First-principles data

DFT-r2SCAN run on NbTi on amorphous Al2O3 (remark: a learned potential made the glass) finished: work function of the parted electrode = 3.71 eV, unrelaxed work of separation = 3.47 J/m²
DFT-r2SCAN run on Al3Mo/a-ZrO2 interface (remark: a learned potential made the glass) finished: work function of the parted electrode = 4.16 eV, unrelaxed work of separation = 2.06 J/m²
DFT-r2SCAN run on NbW/a-HfSiO4 interface (remark: a learned potential made the glass) finished: work function of the parted electrode = 3.71 eV, unrelaxed work of separation = 2.17 J/m²
DFT-r2SCAN run on Au3Sr/a-HfSiO4 interface (remark: a learned potential made the glass) finished: work function of the parted electrode = 2.38 eV, unrelaxed work of separation = 1.40 J/m²